According to PET-OMAD-S (machine-learned potential), cubic LiCu2Ge [Fm-3m, #225] (lattice fixed to that of LiAg2Ge) has a stiffness matrix element C11 of 31.08 GPa, a stiffness matrix element C12 of 23.86 GPa and a stiffness matrix element C44 of -194.5 GPa.
At the DFT (PBEsol) level, tetragonal BiAg2GaS4 [I-4, #82] (remark: doubtful: the cell is unstable against strain in DFT) shows a stiffness matrix element C11 of 69.73 GPa, a stiffness matrix element C12 of 55.68 GPa, a stiffness matrix element C13 of 56.88 GPa, a stiffness matrix element C33 of 77.09 GPa and a stiffness matrix element C44 of -9.76 GPa.
According to PET-OMat-S (machine-learned potential), La2CuAg [R3m] has a stiffness matrix element C11 of 42.55 GPa, a stiffness matrix element C12 of 44.22 GPa, a stiffness matrix element C13 of 40.91 GPa, a stiffness matrix element C33 of 54.55 GPa and a stiffness matrix element C44 of 14.08 GPa.
According to PET-OMat-S+D3(BJ) (machine-learned potential), tetragonal AgBS2 [I-42d, #122] has a stiffness matrix element C11 of 143.8 GPa, a stiffness matrix element C12 of 93.05 GPa, a stiffness matrix element C13 of 83.63 GPa, a stiffness matrix element C33 of 110.4 GPa and a stiffness matrix element C44 of -246.3 GPa.
According to DFT (PBEsol), Pd2MgCu3 [P4/mmm] (remark: doubtful: the cell is unstable against strain in DFT) has a stiffness matrix element C11 of 119.1 GPa, a stiffness matrix element C12 of 147.8 GPa, a stiffness matrix element C13 of 114.6 GPa, a stiffness matrix element C33 of 167.8 GPa and a stiffness matrix element C44 of 82.21 GPa.
At the DFT (PBEsol) level, tetragonal BaMgO2 [P4/nmm, #129] (remark: doubtful: the cell is unstable against strain in DFT) shows a stiffness matrix element C11 of 98.97 GPa, a stiffness matrix element C12 of 178.4 GPa, a stiffness matrix element C13 of 43.02 GPa, a stiffness matrix element C33 of 175.2 GPa and a stiffness matrix element C44 of 39.96 GPa.
At the PET-OMat-S (machine-learned potential) level, tetragonal Au2AgNiIn2 [P-4m2, #115] (remark: doubtful: the cell is unstable against strain in DFT) shows a stiffness matrix element C11 of 72.19 GPa, a stiffness matrix element C12 of 83.32 GPa, a stiffness matrix element C13 of 77.36 GPa, a stiffness matrix element C33 of 95.53 GPa and a stiffness matrix element C44 of 11.38 GPa.
At the MACE-MPA-0 (machine-learned potential) level, tetragonal Ta2Au3 [P4/nmm, #129] (remark: doubtful: the cell is unstable against strain in DFT) shows a stiffness matrix element C11 of 218.4 GPa, a stiffness matrix element C12 of 240.9 GPa, a stiffness matrix element C13 of 183.8 GPa, a stiffness matrix element C33 of 297.1 GPa and a stiffness matrix element C44 of 71.13 GPa.
According to PET-OMAD-S (machine-learned potential), tetragonal MoRuAu [I4mm, #107] (remark: doubtful: the cell is unstable against strain in DFT) has a stiffness matrix element C11 of 208.7 GPa, a stiffness matrix element C12 of 332.7 GPa, a stiffness matrix element C13 of 181.7 GPa, a stiffness matrix element C33 of 283.4 GPa and a stiffness matrix element C44 of 115.8 GPa.
According to DFT (PBEsol), tetragonal Mo2Ru3 [I4/mmm, #139] (remark: doubtful: the cell is unstable against strain in DFT) has a stiffness matrix element C11 of 236.8 GPa, a stiffness matrix element C12 of 417.6 GPa, a stiffness matrix element C13 of 215.1 GPa, a stiffness matrix element C33 of 353.4 GPa and a stiffness matrix element C44 of 103.3 GPa.
According to SevenNet-0 (machine-learned potential), Ta2CrFe [P4/mmm] has a stiffness matrix element C11 of 365.7 GPa, a stiffness matrix element C12 of 189.3 GPa, a stiffness matrix element C13 of 186.4 GPa, a stiffness matrix element C33 of 348.2 GPa and a stiffness matrix element C44 of -3.82 GPa.
At the PET-MAD-S 1.6 (machine-learned potential) level, trigonal SnHgBe2Te4 [P3m1, #156] shows a stiffness matrix element C11 of 56.48 GPa, a stiffness matrix element C12 of 23.49 GPa, a stiffness matrix element C13 of 24.12 GPa, a stiffness matrix element C33 of 76.63 GPa and a stiffness matrix element C44 of -13.76 GPa.
According to MACE-MPA-0 (machine-learned potential), W5Ru3 [P4/mmm] (remark: doubtful: the cell is unstable against strain in DFT) has a stiffness matrix element C11 of 230.3 GPa, a stiffness matrix element C12 of 332.4 GPa, a stiffness matrix element C13 of 270.5 GPa, a stiffness matrix element C33 of 410.0 GPa and a stiffness matrix element C44 of 107.8 GPa.
At the DFT (PBEsol) level, tetragonal InCu2PSe4 [I-42m, #121] (remark: doubtful: the cell is unstable against strain in DFT) shows a stiffness matrix element C11 of 67.52 GPa, a stiffness matrix element C12 of 63.13 GPa, a stiffness matrix element C13 of 59.86 GPa, a stiffness matrix element C33 of 80.38 GPa and a stiffness matrix element C44 of -85.00 GPa.
At the MACE-MPA-0 (machine-learned potential) level, tetragonal La6Zr3O2 [I4/mmm, #139] shows a stiffness matrix element C11 of 50.66 GPa, a stiffness matrix element C12 of 43.08 GPa, a stiffness matrix element C13 of 33.35 GPa, a stiffness matrix element C33 of 58.95 GPa and a stiffness matrix element C44 of -1.28 GPa.
According to DFT (PBEsol), trigonal AuCuAl [P3m1, #156] (remark: doubtful: the cell is unstable against strain in DFT) has a stiffness matrix element C11 of 228.2 GPa, a stiffness matrix element C12 of 117.0 GPa, a stiffness matrix element C13 of 86.80 GPa, a stiffness matrix element C33 of 230.2 GPa and a stiffness matrix element C44 of 18.15 GPa.
At the EAM (force field) level, AgCu2Al2 [P3m1] shows a stiffness matrix element C11 of 104.4 GPa, a stiffness matrix element C12 of 108.3 GPa, a stiffness matrix element C13 of 66.51 GPa, a stiffness matrix element C33 of 123.7 GPa and a stiffness matrix element C44 of 15.44 GPa.
According to DFT (PBEsol), tetragonal Ti2WNbRu4 [P4/mmm, #123] (remark: doubtful: the cell is unstable against strain in DFT) has a stiffness matrix element C11 of 355.2 GPa, a stiffness matrix element C12 of 173.7 GPa, a stiffness matrix element C13 of 236.6 GPa, a stiffness matrix element C33 of 320.4 GPa and a stiffness matrix element C44 of 92.00 GPa.
At the DFT (PBEsol) level, tetragonal KCaBN2 [I-4m2, #119] (remark: doubtful: the cell is unstable against strain in DFT) shows a stiffness matrix element C11 of 52.29 GPa, a stiffness matrix element C12 of 70.18 GPa, a stiffness matrix element C13 of 35.85 GPa, a stiffness matrix element C33 of 53.93 GPa and a stiffness matrix element C44 of -2.42 GPa.
According to MACE-MPA-0 (machine-learned potential), Ge3Sn3C2 [R3m] has a stiffness matrix element C11 of 78.36 GPa, a stiffness matrix element C12 of 38.83 GPa, a stiffness matrix element C13 of 18.89 GPa, a stiffness matrix element C33 of 49.45 GPa and a stiffness matrix element C44 of -0.64 GPa.
According to DFT (PBEsol), rhombohedral Pb4HgS5 [R-3m, #166] (remark: doubtful: the cell is unstable against strain in DFT) has a stiffness matrix element C11 of 51.41 GPa, a stiffness matrix element C12 of 91.29 GPa, a stiffness matrix element C13 of 50.44 GPa, a stiffness matrix element C33 of 86.83 GPa and a stiffness matrix element C44 of -30.93 GPa.
According to hybrid DFT (HSE06), rhombohedral Rb2LuGaCl6 [R-3, #148] (remark: doubtful: the cell is unstable against strain in DFT) has a stiffness matrix element C11 of 26.78 GPa, a stiffness matrix element C12 of 17.73 GPa, a stiffness matrix element C13 of 11.18 GPa, a stiffness matrix element C33 of 19.51 GPa and a stiffness matrix element C44 of -1.18 GPa.
According to PET-OMAD-S (machine-learned potential), rhombohedral CaCdBr2 [R-3m, #166] has a stiffness matrix element C11 of 21.04 GPa, a stiffness matrix element C12 of 5.05 GPa, a stiffness matrix element C13 of 2.15 GPa, a stiffness matrix element C33 of 13.35 GPa and a stiffness matrix element C44 of -0.04 GPa.
At the hybrid DFT (HSE06) level, cubic Ra2HgSeO6 [Fm-3m, #225] shows a stiffness matrix element C11 of 84.01 GPa, a stiffness matrix element C12 of 132.8 GPa and a stiffness matrix element C44 of 57.37 GPa.
According to AM05, tetragonal RbNa2CuO2 [I4/mmm, #139] has a stiffness matrix element C11 of 73.56 GPa, a stiffness matrix element C12 of 18.25 GPa, a stiffness matrix element C13 of 34.77 GPa, a stiffness matrix element C33 of 48.39 GPa and a stiffness matrix element C44 of 3.48 GPa.
According to DFT (PBEsol), Zr3N2 [R3m] (remark: doubtful: the cell is unstable against strain in DFT) has a stiffness matrix element C11 of 332.3 GPa, a stiffness matrix element C12 of 93.24 GPa, a stiffness matrix element C13 of 122.5 GPa, a stiffness matrix element C33 of 340.4 GPa and a stiffness matrix element C44 of -14.21 GPa.
According to MACE-MPA-0 (machine-learned potential), cubic IrNi [Pm-3m, #221] has a stiffness matrix element C11 of 258.0 GPa, a stiffness matrix element C12 of 308.0 GPa and a stiffness matrix element C44 of 173.2 GPa.
According to PET-OMAD-S (machine-learned potential), V3Cr [Fm-3m] has a stiffness matrix element C11 of 267.9 GPa, a stiffness matrix element C12 of 143.5 GPa and a stiffness matrix element C44 of 0.23 GPa.
According to DFT (PBEsol), RbAgBr2 [P4/nmm] (remark: doubtful: the cell is unstable against strain in DFT) has a stiffness matrix element C11 of 15.84 GPa, a stiffness matrix element C12 of 28.53 GPa, a stiffness matrix element C13 of 10.00 GPa, a stiffness matrix element C33 of 32.91 GPa and a stiffness matrix element C44 of 3.16 GPa.
At the DFT (PBEsol) level, AgAuI2 [P63/mmc] shows a stiffness matrix element C11 of 26.36 GPa, a stiffness matrix element C12 of 16.84 GPa, a stiffness matrix element C13 of 29.10 GPa, a stiffness matrix element C33 of 111.2 GPa and a stiffness matrix element C44 of 0.06 GPa.
According to PET-OMat-S (machine-learned potential), rhombohedral Ba2CoIn [R3m, #160] has a stiffness matrix element C11 of 25.24 GPa, a stiffness matrix element C12 of 18.12 GPa, a stiffness matrix element C13 of 0.26 GPa, a stiffness matrix element C33 of -0.36 GPa and a stiffness matrix element C44 of -0.13 GPa.
According to DFT (PBEsol), tetragonal RbCl2F [P4/mmm, #123] has a stiffness matrix element C11 of 28.76 GPa, a stiffness matrix element C12 of 11.85 GPa, a stiffness matrix element C13 of 5.90 GPa, a stiffness matrix element C33 of 90.05 GPa and a stiffness matrix element C44 of -0.11 GPa.